DFT results

DFT-HSE06 predicts that Te-site F in CdMgSeTe [#160] has an E(1+/1-) - E_VBM of 1.04 eV and an E_CBM - E(1+/1-) of 0.79 eV.
r²SCAN with HSE06 band edges gives O-site N in CdK2O2 [#60] an E(1+/0) - E_VBM of 0.83 eV, an E_CBM - E(1+/0) of 1.90 eV, an E(0/1-) - E_VBM of 2.31 eV and an E_CBM - E(0/1-) of 0.41 eV.
DFT-r2SCAN predicts that the S–La complex (S(O)–La(Hf)) in monoclinic HfO2 [#14] (remark: La_Hf–S_O(+5) may not be converged; the host may rearrange around La_Hf–S_O(+3); the host may rearrange around La_Hf–S_O(+5); a level of La_Hf–S_O may be missing) has an E(5+/3+) - E_VBM of 0.38 eV.
DFT-HSE06 predicts that Mg on Si's site next to Mg on Si's site in beta-Si3N4 [P63/m] has an E(2-/3-) - E_VBM of 2.32 eV and an E_CBM - E(2-/3-) of 3.46 eV.
r²SCAN with HSE06 band edges gives Mg-site Fe in olivine-type GeMg2S4 (site at 0 0 0, multiplicity 4, Wyckoff letter a) an E(2+/1+) - E_VBM of 0.03 eV, an E_CBM - E(2+/1+) of 3.46 eV, an E(1+/0) - E_VBM of 1.19 eV, an E_CBM - E(1+/0) of 2.31 eV, an E(0/1-) - E_VBM of 3.06 eV and an E_CBM - E(0/1-) of 0.44 eV.
r²SCAN+rVV10 with HSE06 band edges predicts that a Ga vacancy defect in Ga2Se4Te [#87] (remark: further charges may be stable) has an E(2-/3-) - E_VBM of 0.75 eV and an E_CBM - E(2-/3-) of 1.45 eV.
DFT-HSE06 gives a Se vacancy defect in AsCsSe2 [#61] (8c position, (x, y, z) = (0.14, 0.03, 0.42)) (remark: further charges may be stable) an E(1+/0) - E_VBM of 0.60 eV and an E_CBM - E(1+/0) of 1.40 eV.
DFT-HSE06 predicts that Hg-site Nd in wurtz-stannite Cu2HgSe4Si (remark: 4f levels left out) has an E(1+/0) - E_VBM of 1.05 eV and an E_CBM - E(1+/0) of 0.00 eV.
r²SCAN with HSE06 band edges gives an As interstitial defect in ferroelectric orthorhombic O2Zr (remark: further charges may be stable) an E(1+/3-) - E_VBM of 3.66 eV and an E_CBM - E(1+/3-) of 1.83 eV.
r²SCAN with HSE06 band edges predicts that O-site F in Bi2O9Se3 [#14] (Wyckoff 4e, x = 0.06, y = 0.05, z = 0.43) has an E(1+/0) - E_VBM of 2.54 eV, an E_CBM - E(1+/0) of 2.23 eV, an E(0/1-) - E_VBM of 2.56 eV and an E_CBM - E(0/1-) of 2.22 eV.
r²SCAN with HSE06 band edges gives a Bi self-interstitial in Bi2O7Si2 [#12] (remark: further charges may be stable) an E(3+/1+) - E_VBM of 1.44 eV and an E_CBM - E(3+/1+) of 2.05 eV.
DD-RSH-CAM gives As-site Si in As3Ir [#204] an E(0/1-) - E_VBM of 0.00 eV and an E_CBM - E(0/1-) of 0.51 eV.
r²SCAN with HSE06 band edges gives Te-site Sb in double perovskite Ba2CaO6Te an E(0/1-) - E_VBM of 1.09 eV and an E_CBM - E(0/1-) of 4.14 eV.
DFT-HSE06 predicts that Se-site F in MgSe4Zn3 [#121] has an E(1+/1-) - E_VBM of 2.29 eV and an E_CBM - E(1+/1-) of 0.39 eV.
DFT-HSE06 gives an As self-interstitial in chalcopyrite As2GaIn an E(1+/0) - E_VBM of 0.86 eV and an E_CBM - E(1+/0) of 0.00 eV.
DFT-HSE06 predicts that S-site N in CdMg2S3 [#43] (Wyckoff position 16b at (0.0, 0.25, 0.37)) has an E(3+/2+) - E_VBM of 0.06 eV, an E_CBM - E(3+/2+) of 3.51 eV, an E(2+/1+) - E_VBM of 0.56 eV, an E_CBM - E(2+/1+) of 3.01 eV, an E(1+/0) - E_VBM of 1.02 eV and an E_CBM - E(1+/0) of 2.56 eV.
DFT-HSE06 gives a Si vacancy defect in BaO9Si3Sn [#188] (remark: further charges may be stable) an E(2-/4-) - E_VBM of 4.72 eV and an E_CBM - E(2-/4-) of 1.08 eV.
DD-RSH-CAM gives interstitial H in CuPt-ordered InGaP2 [R3m] an E(1+/1-) - E_VBM of 1.20 eV and an E_CBM - E(1+/1-) of 0.36 eV.
DFT-HSE06 predicts that a H interstitial defect in chalcopyrite AlGaN2 has an E(1+/1-) - E_VBM of 2.97 eV and an E_CBM - E(1+/1-) of 1.26 eV.
r²SCAN+rVV10 with HSE06 band edges predicts that interstitial S in ZrS2 [R-3m] (remark: further charges may be stable) has an E(0/2-) - E_VBM of 1.59 eV and an E_CBM - E(0/2-) of 0.04 eV.
DD-RSH-CAM gives Se-site F in SSeZn2 [#156] an E(1+/1-) - E_VBM of 2.59 eV and an E_CBM - E(1+/1-) of 0.69 eV.
DFT-HSE06 predicts that the Li–Ca complex (Li(Ga)–Ca(Ga)) in beta-Ga2O3 [#12] has an E(0/1-) - E_VBM of 1.65 eV, an E_CBM - E(0/1-) of 2.54 eV, an E(1-/2-) - E_VBM of 2.20 eV, an E_CBM - E(1-/2-) of 1.99 eV, an E(2-/3-) - E_VBM of 2.60 eV and an E_CBM - E(2-/3-) of 1.59 eV.
DD-RSH-CAM predicts that a Ba vacancy defect in podlesnoite (BaC2Ca2F2O6) has an E(0/1-) - E_VBM of 2.21 eV, an E_CBM - E(0/1-) of 7.72 eV, an E(1-/2-) - E_VBM of 2.93 eV and an E_CBM - E(1-/2-) of 7.01 eV.
DFT-HSE06 gives Bi-site Sn in Bi5NO10 [#14] (Wyckoff 4e, x = 0.3, y = 0.56, z = 0.41) an E(1+/1-) - E_VBM of 2.02 eV and an E_CBM - E(1+/1-) of 1.89 eV.
r²SCAN with HSE06 band edges predicts that Mg on Ga's site in NaGaO2 [Pna21] (remark: further charges may be stable) has an E(0/1-) - E_VBM of 2.07 eV and an E_CBM - E(0/1-) of 2.59 eV.
r²SCAN with HSE06 band edges gives F on O's site in Na3OCl [Pm-3m] (remark: further charges may be stable) an E(1+/0) - E_VBM of 3.56 eV and an E_CBM - E(1+/0) of 0.02 eV.
DD-RSH-CAM predicts that O-site N in Li3NaO4Si [#88] (16f lattice site located at 0.05, 0.42, 0.7) has an E(1+/0) - E_VBM of 3.58 eV, an E_CBM - E(1+/0) of 5.65 eV, an E(0/1-) - E_VBM of 5.27 eV and an E_CBM - E(0/1-) of 3.96 eV.
DD-RSH-CAM predicts that a H vacancy defect in CuC3NH4I [#2] (on the 2i (0.27, 0.42, 0.03) site) has an E(0/1-) - E_VBM of 2.61 eV and an E_CBM - E(0/1-) of 0.75 eV.
PBE0 predicts that the vacancy–B complex (Vac(N)–B(N)) in hexagonal BN (remark: B_N–v_N(-1) has rearranged away from the named sites) has an E(0/1-) - E_VBM of 3.96 eV.
DFT-HSE06 gives Se-site As in cristobalite-like GeSe2 [#122] an E(1+/0) - E_VBM of 0.45 eV, an E_CBM - E(1+/0) of 2.01 eV, an E(0/1-) - E_VBM of 1.38 eV and an E_CBM - E(0/1-) of 1.08 eV.
DFT-HSE06 gives O-site N in tetragonal FOY an E(3+/2+) - E_VBM of 1.33 eV, an E_CBM - E(3+/2+) of 5.31 eV, an E(0/1-) - E_VBM of 2.25 eV and an E_CBM - E(0/1-) of 4.38 eV.
r²SCAN with HSE06 band edges gives S on the Tl site in BS3Tl3 [#11] (Wyck. 4f, x/a = 0.28, y/b = 0.55, z/c = 0.67) (remark: further charges may be stable) an E(1+/0) - E_VBM of 0.76 eV and an E_CBM - E(1+/0) of 1.00 eV.